Simulation summary

At the r²SCAN level, Ba₂MnTaO₆ (P4₂/mmc) shows a bulk modulus B_0 of 161 GPa.